Simulation summary

[r²SCAN] SrAl3 [Pmmn]: mean Bader charge (Sr) = 1.25 e, mean Bader charge (Al) = -0.42 e
[r²SCAN+rVV10] MgTi8S16 [P-3m1]: electrons per atom (filled shells, Ti 3d) = 2.7, electrons per atom (filled shells, S 3p) = 4.6, band centre from the Fermi level (filled shells, S 3p) = -3.59 eV